DFT results

TlZnCl3(0 0 1) slab (space group C2/m, #12), 4.9 Å thick by r2SCAN meta-GGA -> calculated smallest valence-to-conduction band gap at the same k-point 4.753 eV
RbNaZnS2 (space group C2/c, #15) by HSE06 hybrid DFT -> calculated smallest valence-to-conduction band gap at the same k-point 3.410 eV